Simulation summary

Within rev-vdW-DF2, SiCl2F(ads) on CoSi(100) with Co/Si termination is found to have a net Bader charge on the adsorbate of -0.25 e, a work function change on adsorption (one adsorbate per 1.17 nm²) of 0.63 eV and a highest harmonic wavenumber of the adsorbate of 823 cm-1.
The etch step (*Si)SiBr3 + HBr(g) → *SiH + SiBr4(g) (HBr breaking the last Si-Si back bond; once the site has reacted with 2 HBr) on dimerized Si(100)-(2×1) with one terminal Si-H bond per dimer atom (cell area 1.18 nm²) was studied in HSE06-D3(BJ)//r2SCAN+rVV10 (remark: r2SCAN+rVV10 missed its lab check on barriers; a lower path may exist; may include the relief of strain in an etched pit), where its reverse barrier (from the adsorbed products) equals 2.78 eV.
an unsaturated bond on a Ga atom bonded to three N atoms, close to the interface of Si3N4 on the polar faces of Al0.25Ga0.75N (0.6 Å into the Al0.25Ga0.75N from interface 1, the metal face, (0001), of Al0.25Ga0.75N against Si3N4, total charge 0, reaction: Ga• + H2 → Ga-H + H) was studied in HISS (remark: one path at one site in one model; the released atom ends up bonded, not free; an end point may not be fully relaxed; more than one step, with one saddle converged; not checked against measurements), where its energy of the transition state relative to the neutral dangling bond alone and H2 in the gas equals 1.17 eV.
CH3CHCH2 adsorbed on Si-terminated CoSi2(111) was studied in r2SCAN+rVV10//rev-vdW-DF2 (remark: the same calculation in rev-vdW-DF2 missed its lab check on binding energies), where its harmonic free energy of adsorption at 10 Pa (200 °C) equals 0.37 eV, its harmonic free energy of adsorption at 10 Pa (300 °C) equals 0.64 eV and its harmonic free energy of adsorption at 10 Pa (400 °C) equals 0.91 eV.
An H atom (neighbours Zn at 1.60 Å (which has 3 O), Zn at 1.64 Å (2 O); nearest O at 2.41 and 2.91 Å) at interstitial H (charge -1; as H on metal; nearest metals Zn at 1.6 Å, Zn at 1.6 Å, Zn at 2.6 Å, Zn at 2.8 Å and Zn at 3.5 Å) in amorphous GaZnO_x (Ga/Zn = 1/2) was studied in LAK on r2SCAN geometries (remark: such values missed their lab check, which had only other elements; a learned potential made the glass; usually not the lowest form at this charge; includes a lasting rearrangement of the glass), where its quadrupole coupling C_Q of ²H equals 0.059 MHz and its field-gradient asymmetry η equals 0.89.
Within ωB97M-V/SMD//B3LYP-D4 with 12 explicit outer waters, the reaction [TaCl(OH)4(H2O)] + Cl⁻ + H⁺ ⇌ [TaCl2(OH)3(H2O)] + H2O in aqueous solution (remark: not checked against measurements, and ωB97M-V/SMD's mean absolute error on binding constants is 1.8 log units) is found to have a log10 of the equilibrium constant at 25 °C of -4.3 and a standard Gibbs energy of reaction at 25 °C of 24.8 kJ/mol.
Within ωB97X-D3(BJ), the exit-channel complex of the gas-phase Si(OCH3)3(CH2CH2CH3) + Si(O)(OSiH3)3 → Si(OCH2)(OCH3)2(CH2CH2CH3) + Si(OH)(OSiH3)3 reaction (doublet; second reactant: a molecular model of a non-bridging oxygen, which is an Si-O radical; surface modeled: silica) is found to have a C-H distance (bond that the reaction breaks) of 2.14 Å, a C-H Mayer bond order (bond that the reaction breaks) of 0.12, a O-H distance (bond that the reaction forms) of 0.97 Å and a O-H Mayer bond order (bond that the reaction forms) of 0.89.
Within r2SCAN, F_i in a-In-Ga-Zn-O (In:Ga:Zn = 1:1:2) (defect charge -1, fluoride anion with one Ga–F bond of 1.95 Å and two In–F bonds of 2.38 and 2.39 Å) (remark: a learned potential made the glass) is found to have a highest harmonic wavenumber of the defect's atoms, with the host held of 382 cm-1 and a Bader charge of that F of -0.81 e.
Within HSE06-D3(BJ)//r2SCAN+rVV10, the reaction SiCl2(g) + H* → SiHCl2* (insertion in a surface bond) at a surface Si atom at a step's edge on hydrogen-covered (000-1) face of 4H-SiC with bilayer-high surface steps (2.62 nm² supercell) (remark: not checked against measurements) is found to have an activation barrier (from the adsorbed state) of 0.95 eV, a transition-state energy (relative to the separated reactants) of 0.00 eV and a reverse barrier of 1.89 eV.
Within r2SCAN ΔSCF on r2SCAN+rVV10 geometries, a surface Al atom (bonded to F and 3 O; 1.6 Å below the adsorbate-free surface's top heavy atom) beside intact adsorbed AlMe3 on amorphous Al2O3 with 7.2 F per nm² (coverage 0.90 per nm²) (remark: its lab check passed, but had no case like this; one small patch, and a learned potential made the glass; the surface is metastable, as it has a lower form; partly dissociated, with a bond stretched by over 18%; at best metastable, as a reacted form is lower; a bond of the surface opens) is found to have a core-level Al 2p3/2 binding-energy shift (relative to the substrate's own line) of -0.06 eV, an initial-state part of the Al 2p3/2 shift (relative to the substrate's own line) of -0.46 eV and a final-state (screening) part of the Al 2p3/2 shift (relative to the substrate's own line) of 0.40 eV.
Ni_5/graphene (best structure from the search, no reaction with the substrate) was studied in rev-vdW-DF2 (remark: the same calculation in r2SCAN+rVV10 missed its lab check), where its binding energy per atom against isolated adatoms (positive if bound) equals 1.20 eV, its energy to detach one atom as an isolated adatom equals 1.45 eV, its energy per atom relative to the bulk metal equals 2.12 eV and its energy to split into adsorbed clusters of 3 and 2 atoms equals 2.45 eV.
a vacuum-separated Hf0.5Zr0.5O2 (110) slab containing 8 cation planes and constructed from the tetragonal structure (space group P42/nmc) (orientation given in the axes of a 3.6 × 3.6 × 5.2 Å cell, Hf planes alternating with Zr planes, both faces clean) was studied in HSE06 on r2SCAN+rVV10 geometries (remark: not checked against measurements; it may have no barrier to the lower form; only metastable), where its surface energy (mean of both faces) equals 1.6 J/m2, its energy relative to the bulk monoclinic (P21/c) phase equals 457.5 meV per cation and its magnitude of the difference between its faces' vacuum levels equals 0.01 eV.
Within LAK on r2SCAN geometries, an O atom (bonded to 1 In and 3 Zn; 3.45 Å from the defect) at interstitial H (charge -1; as H on metal; nearest metals Zn at 1.7 Å, Zn at 1.7 Å, Zn at 2.6 Å, In at 3.0 Å and Zn at 3.1 Å) in amorphous InZnO_x (In/Zn = 1/3) (remark: such values missed their lab check; a learned potential made the glass; usually not the lowest form at this charge; includes a lasting rearrangement of the glass) is found to have a quadrupole coupling C_Q of ¹⁷O of -2.07 MHz.
Within r2SCAN+rVV10, vacancy-compensated Zn-doped Pca2₁ Hf0.5Zr0.5O2, Zn on 6.25% of cation sites and vacancies on 3.12% of O sites (cell relaxed to zero stress, single Hf15Zr15Zn2O62 SQS, all units switched together via the tetragonal structure) is found to have a mean travel of the anions relative to the cations of 0.497 Å and an effective charge of an anion over its travel of -1.97 e.
SiH3(NiPr2) adsorbed on dehydrated a-SiO2 with strained, exposed Si sites and a free OH density of 1.4 nm⁻² (0.69 intact molecules per nm²) was studied in RPBE-D3//r2SCAN+rVV10 (remark: the same calculation in r2SCAN+rVV10 missed its lab check; one small patch, and a learned potential made the glass; the surface is metastable, as it has a lower form; at best metastable, as a reacted form is lower in r2SCAN+rVV10), where its adsorption energy (negative if bound) equals -1.31 eV.
the [TiF6]³⁻ anion in water (octahedral, one unpaired electron) was studied in ωB97M-V/SMD//B3LYP-D4 with no outer waters, where its lowest Wiberg bond order from Ti to F equals 0.40 and its highest Wiberg bond order from Ti to F equals 0.52.